Simulation summary

crystal; symmetry; method; cell volume per atom [Å³ per atom]
Pb3Zr2O7; I4/mmm; PBEsol; 14.9
Tl2Ga2SeTe3; Pma2, No. 28; PET-OMAD-S (machine-learned potential); 28.5